Simulation summary

[r2SCAN+rVV10] a single Ag adatom on Pt(100): nearest-neighbour distance to Pt at the preferred adsorption site = 2.73 angstrom, adatom z coordinate at its ground-state site, with the clean surface's topmost atom at z = 0 = 1.85 angstrom, Bader charge at the preferred adsorption site = 0.28 e, magnitude of the Hirshfeld atomic spin population N↑ − N↓ of the adatom at the minimum-energy site = 0.00 μ_B